First-principles data

Task: estimate the HSE06 result for hexagonal cadmium selenide.
Answer: calculated widest DOS gap near the Fermi level E$_F$ 1.564 eV and calculated highest occupied to lowest unoccupied eigenvalue gap 1.564 eV
Measurements on it find a band gap of 1.7 eV (hexagonal).

Q: What does HSE06 give for Y$_2$ScInN$_4$ in Pmm2?
A: The calculated widest DOS gap near the Fermi level E$_F$ is 1.834 eV and the calculated highest occupied to lowest unoccupied eigenvalue gap is 1.834 eV.

Task: estimate the HSE06 result for a neutral P vacancy in InAl2NP2 in Imm2 (30-atom cell).
Answer: calculated widest DOS gap near the Fermi level E$_F$ 0.760 eV, calculated highest occupied to lowest unoccupied eigenvalue gap 0.507 eV, total spin moment per cell 1 μB and largest single-site spin moment (m$_{max}$) 0.114 μB

Q: What does PBEsol0 give for Rb$_2$ThPbS$_4$ in P2/m?
A: The calculated widest DOS gap near the Fermi level E$_F$ is 3.279 eV and the calculated highest occupied to lowest unoccupied eigenvalue gap is 3.279 eV.

Q: What does OFR2 give for Zn4SnGeO8 in C2/m?
A: The calculated widest DOS gap near the Fermi level E$_F$ is 1.092 eV and the calculated highest occupied to lowest unoccupied eigenvalue gap is 1.092 eV.

Q: What does r2SCAN give for a neutral vacancy on the lithium sublattice in LiBaBi in P6$_3$/mmc (simulation box of 24 atoms)?
A: The calculated widest DOS gap near the Fermi level E$_F$ is 0.941 eV and the calculated highest occupied to lowest unoccupied eigenvalue gap is 0.000 eV.

Q: What does r2SCAN+D3(BJ)-ATM give for RbMgCl3 in P63/mmc?
A: The calculated widest DOS gap near the Fermi level E$_F$ is 5.768 eV and the calculated highest occupied to lowest unoccupied eigenvalue gap is 5.768 eV.

Task: estimate the rev-vdW-DF2 result for Zr substituting for Y in Y2ScAlN4 in C2/m (1 in 8).
Answer: calculated widest DOS gap near the Fermi level E$_F$ 0.293 eV and calculated highest occupied to lowest unoccupied eigenvalue gap 0.000 eV

Task: estimate the PBEsol+U result for thortveitite-type scandium disilicate.
Answer: calculated widest DOS gap near the Fermi level E$_F$ 4.288 eV and calculated highest occupied to lowest unoccupied eigenvalue gap 4.288 eV

Task: estimate the PBEsol result for Br substituting for S (site 4 of 4) in CdZn5S6 in R3 (1 in 12).
Answer: calculated widest DOS gap near the Fermi level E$_F$ 1.731 eV and calculated highest occupied to lowest unoccupied eigenvalue gap 0.000 eV

Task: estimate the PBEsol0 result for Be$_3$CdZn$_3$S$_7$ in R3m.
Answer: calculated widest DOS gap near the Fermi level E$_F$ 3.570 eV and calculated highest occupied to lowest unoccupied eigenvalue gap 3.570 eV

Task: estimate the PBEsol result for a neutral hafnium self-interstitial in Li$_2$CaHfF$_8$ in I$\bar{4}$ (simulation box of 24 atoms).
Answer: calculated widest DOS gap near the Fermi level E$_F$ 3.640 eV and calculated highest occupied to lowest unoccupied eigenvalue gap 0.529 eV

Q: What does r2SCAN give for Sb substituting for Nb in fergusonite LuNbO4 in C2/c (1 in 4)?
A: The calculated widest DOS gap near the Fermi level E$_F$ is 3.793 eV and the calculated highest occupied to lowest unoccupied eigenvalue gap is 3.793 eV.

Task: estimate the B1WC result for a neutral antimony antisite on the indium site (site 3 of 5) in In$_5$GaP$_4$Sb$_2$ in Cm (simulation box of 36 atoms).
Answer: calculated widest DOS gap near the Fermi level E$_F$ 0.812 eV and calculated highest occupied to lowest unoccupied eigenvalue gap 0.812 eV

Q: What does HSE06 give for MgCdZn$_4$S$_6$ in P3m1?
A: The calculated widest DOS gap near the Fermi level E$_F$ is 2.829 eV and the calculated highest occupied to lowest unoccupied eigenvalue gap is 2.829 eV.

Task: estimate the r2SCAN result for a substitutional cadmium impurity at the gallium site (site 2 of 3) in Ag$_3$Ga$_2$AlSe$_6$ in I$\bar{4}$ (1/4 substitution).
Answer: calculated widest DOS gap near the Fermi level E$_F$ 1.142 eV and calculated highest occupied to lowest unoccupied eigenvalue gap 0.000 eV

Task: estimate the DD-r2SCANH result for BeTe (beryllium telluride) in F$\bar{4}$3m.
Answer: calculated widest DOS gap near the Fermi level E$_F$ 3.130 eV and calculated highest occupied to lowest unoccupied eigenvalue gap 3.130 eV
Experimentally, BeTe (F-43m) has a band gap of 2.8 eV.

Q: What does HSE06 give for a substitutional iron impurity at the tin site in BaAg$_2$SnSe$_3$Te in P1 (1/4 substitution) (remark: doubtful: the moment doesn't fit the electron count, so bands are partly filled on this k-mesh)?
A: The calculated widest DOS gap near the Fermi level E$_F$ is 0.734 eV, the calculated highest occupied to lowest unoccupied eigenvalue gap is 0.000 eV, the total spin moment per cell is 4.762 μB and the largest single-site spin moment (m$_{max}$) is 3.861 μB.

Task: estimate the DD-RSH-CAM result for the neutral O vacancy (3-fold site) in rhombohedral Al2BiFeO6 in R3 (40-atom supercell) (remark: not the ground state; doubtful: a label or description may not fit the structure that was computed).
Answer: calculated widest DOS gap near the Fermi level E$_F$ 2.041 eV, calculated highest occupied to lowest unoccupied eigenvalue gap 2.041 eV, total spin moment per cell 18 μB and largest single-site spin moment (m$_{max}$) 4.385 μB

Q: What does SCAN+rVV10 give for InNiRbCl6 in No. 149?
A: The calculated widest DOS gap near the Fermi level E$_F$ is 2.978 eV and the calculated highest occupied to lowest unoccupied eigenvalue gap is 2.978 eV.

Q: What does Hartree-Fock give for a substitutional lutetium impurity at the zirconium site in MgZrNb$_2$O$_8$ in P2 (1/4 substitution) (remark: doubtful: the cell isn't fully relaxed)?
A: The calculated widest DOS gap near the Fermi level E$_F$ is 5.189 eV.

Q: What does GW (G₀W₀@PBEsol) give for a substitutional thallium impurity at the indium site in Cs$_2$InCl$_5$ in I4mm (1/4 substitution)?
A: The calculated widest DOS gap near the Fermi level E$_F$ is 5.037 eV and the calculated highest occupied to lowest unoccupied eigenvalue gap is 5.037 eV.

Q: What does HSE06 give for a neutral vacancy on the iodine sublattice (site 1 of 4) in CdI$_3$ in C2 (simulation box of 32 atoms)?
A: The calculated widest DOS gap near the Fermi level E$_F$ is 1.482 eV, the calculated highest occupied to lowest unoccupied eigenvalue gap is 0.061 eV, the total spin moment per cell is 1 μB and the largest single-site spin moment (m$_{max}$) is 0.168 μB.

Task: estimate the HSE06 result for a neutral F vacancy in CoS2O6F2 in P-3 (33-atom cell) (remark: doubtful).
Answer: calculated widest DOS gap near the Fermi level E$_F$ 2.555 eV

Task: estimate the r2SCAN result for GaAl$_3$As$_2$Sb$_2$ in P$\bar{4}$m2.
Answer: calculated widest DOS gap near the Fermi level E$_F$ 1.225 eV and calculated highest occupied to lowest unoccupied eigenvalue gap 1.225 eV

Q: What does r2SCAN give for Pb substituting for Cu in Cu2ZnSiSe4 in Pmn21 (1 in 8)?
A: The calculated widest DOS gap near the Fermi level E$_F$ is 0.908 eV and the calculated highest occupied to lowest unoccupied eigenvalue gap is 0.000 eV.
When undoped Cu2ZnSiSe4 (wurtz-stannite, Pmn21) is measured, the band gap is 2.2 eV (300 K, indirect).

Task: estimate the HISS result for a substitutional gallium impurity at the indium site (site 3 of 5) in In$_8$PAs$_7$ in Amm2 (1/16 substitution).
Answer: calculated widest DOS gap near the Fermi level E$_F$ 0.960 eV and calculated highest occupied to lowest unoccupied eigenvalue gap 0.960 eV

Q: What does N12 give for wurtzite AlN in P63mc?
A: The calculated widest DOS gap near the Fermi level E$_F$ is 4.244 eV and the calculated highest occupied to lowest unoccupied eigenvalue gap is 4.244 eV.
Experimentally, it has a band gap of 6.02 eV (298 K, direct).

Q: What does HSE06 give for a neutral tungsten antisite on the molybdenum site (site 1 of 2) in WMoSe$_3$Te in Pmm2 (simulation box of 24 atoms)?
A: The calculated widest DOS gap near the Fermi level E$_F$ is 1.055 eV and the calculated highest occupied to lowest unoccupied eigenvalue gap is 1.055 eV.

Task: estimate the r2SCAN result for a neutral Ge vacancy (next to 2 S, 2 Se and 2 Te) in Ge6SSeTe4 in Pm (24-atom cell).
Answer: calculated widest DOS gap near the Fermi level E$_F$ 0.470 eV and calculated highest occupied to lowest unoccupied eigenvalue gap 0.000 eV

Task: estimate the DSH result for ZnLi2GeS4 in No. 7.
Answer: calculated widest DOS gap near the Fermi level E$_F$ 4.748 eV and calculated highest occupied to lowest unoccupied eigenvalue gap 4.748 eV
Experiment gives it a band gap of 3.49 eV (β, monoclinic).

Task: estimate the PBEsol result for a substitutional nitrogen impurity at the oxygen site (next to 1 H and 1 P) in ferroelectric rubidium dihydrogen phosphate (1/16 substitution) (remark: doubtful: the cell isn't fully relaxed).
Answer: calculated widest DOS gap near the Fermi level E$_F$ 3.891 eV and calculated highest occupied to lowest unoccupied eigenvalue gap 1.237 eV